First-principles data

| compound | symmetry | method | result |
|---|---|---|---|
| NbFe2Pd6 | No. 12 | DFT-r2SCAN | minimum Fe–Fe interatomic distance 2.62 Å; shortest Fe–Pd distance 2.65 Å; shortest Nb–Pd distance 2.71 Å |
| Fe2AlB2 | P4/mbm | DFT-r2SCAN | formation energy -0.30 eV per atom |
| YRh2Ga | No. 123 | DFT-r2SCAN | number of electrons in occupied 4d states per Y atom 2.1; DOS-weighted average of E − E_F over occupied Y 4d states -3.21 eV; number of electrons in occupied 4d states per Rh atom 8.4; DOS-weighted average of E − E_F over occupied Rh 4d states -2.57 eV; number of electrons in occupied 4s states per Ga atom 1.1; DOS-weighted average of E − E_F over occupied Ga 4s states -7.25 eV |
| CaPd2Al | No. 59 | DFT-r2SCAN | plasma frequency ω_p 4.80 eV; Fermi velocity v_F (rms) 7.69 ×10⁵ m/s; ρ_0λ product 17.4 ×10⁻¹⁶ Ω m²; lowest plasma frequency ω_p 2.66 eV; ω_p,max 5.71 eV; resistivity × MFP along the best axis 13.1 ×10⁻¹⁶ Ω m² |